Calculated properties

Within r²SCAN+rVV10 shifted to the HSE06 gap, Cs$_2$PtI$_6$ in Fm$\bar{3}$m, no. 225 is found to have a direct absorption at 589 nm of 10 per μm and an efficiency of an ideal solar cell 0.5 μm thick by direct absorption of 15.0 %.
Within r²SCAN shifted to the HSE06 gap, Ba$_4$CuNb$_3$O$_{12}$ in Im$\bar{3}$m, no. 229 is found to have a direct absorption at 589 nm of 0.44 per μm and an efficiency of an ideal solar cell 0.5 μm thick by direct absorption of 16.3 %.
zinc blende BePo was studied in r²SCAN shifted to the HSE06 gap with spin–orbit coupling, where its direct absorption at 589 nm equals 2.6 per μm and its efficiency of an ideal solar cell 0.5 μm thick by direct absorption equals 20.9 %.
Within r²SCAN+rVV10 shifted to the HSE06 gap, Hg$_3$BeTe$_4$ in P$\bar{4}$3m, no. 215 is found to have a direct absorption at 589 nm of 12 per μm and an efficiency of an ideal solar cell 0.5 μm thick by direct absorption of 28.9 %.